Calculated properties

a 4-atom Rh cluster on α-cristobalite SiO2(101) with 4.9 F per nm², lowest form found, unreacted with the surface
functional: PBEsol
remark: the same calculation in r2SCAN+rVV10 missed its lab check; rests on an intact structure that is metastable against reacting with the surface; a cluster changed between flat and heaped in this method; the flat form isn't level
formation energy per metal atom (reference: bulk metal): 3.25 eV
E_bind per atom, free-atom reference (positive = stable): 3.43 eV
energy cost of dividing into two surface-bound clusters with 2 and 2 atoms: 5.54 eV

antipolar orthorhombic (Pbca) HfO2 with Mo on 6.25% of the cation sites and compensating vacancies on 3.12% of the cation sites, stress-free, one quasi-random Hf29Mo2O64 cell
functional: r2SCAN+rVV10
remark: not checked against measurements
energy above the polar orthorhombic phase (Pca2_1): -12.6 meV per formula unit

amorphous InGaZnO4 with 6.9 OH per nm², surface Ga atom (bonded to 3 O, and to F of the adsorbate; 1.3 Å below the adsorbate-free surface's top heavy atom) beside reacted F2 (split into F (on Ga and Zn) and F (on Ga)), coverage 0.86 per nm²
functional: HSE06 ΔSCF on r2SCAN+rVV10 geometries
remark: its lab check passed, but had no case like this; one small patch, and a learned potential made the glass; the surface is metastable, as it has a lower form; other products may be lower
XPS chemical shift of Ga 2p3/2 from the substrate component: 0.83 eV

amorphous Si₃N₄ with 4.3 NH₂ and 4.3 NH per 100 Å² of surface, reaction [C6H4N3]* + Mo(CO)6 → [C6H4N3]Mo(CO)5* + CO at a full inhibitor layer of benzotriazole (bound by benzotriazole + NH2* → C6H4N3* + NH3; 3.4 per nm²), less one molecule per cell,, 1.16 nm² cell, gas at 10 Pa
functional: transition-state theory on optB88-vdW//r2SCAN+rVV10
remark: not checked against measurements; its edge-sharing tetrahedra may be unusually reactive; one patch of a glass that a learned potential made; the separated products may be too high; the slab has a lower form; with estimated vibrations
log10 of the desorption rate constant of the gaseous product in s⁻¹ at 250 °C: 12.9

densified glassy SiO₂ with a single Li interstitial, mean over cells' lowest sites
functional: r2SCAN
remark: not checked against measurements; the glass is a bond-switching model; charge or spin leaves the guest in some cells
E(+/0) - E_VBM: 5.31 eV

F on O's site in amorphous In-Ga oxide (In:Ga = 1:2), charge +1, as a fluoride ion, with F bonded to Ga at 1.98 Å, Ga at 2.00 Å
functional: r2SCAN
remark: a learned potential made the glass
highest harmonic vibrational frequency of the defect atoms (host fixed): 358 cm^-1
net Bader charge of that fluorine atom: -0.79 e

AlBr2I adsorbed on Al-terminated γ-TiAl(110)
functional: optB88-vdW//rev-vdW-DF2
remark: the same calculation in rev-vdW-DF2 missed its lab check
adsorption energy, with more negative values meaning stronger binding: -2.16 eV
ΔEf [Al(s), HBr(g), HI(g), H₂(g) reference]: -5.32 eV

alpha-aluminum(III) oxide (#167), P on the Al site (P_Al), net spin 0 μB at charge 0 and 1 μB at charge -1
functional: DD-r2SCAN
E(0/-) - E_VBM: 7.10 eV
E_CBM - E(0/-): 3.05 eV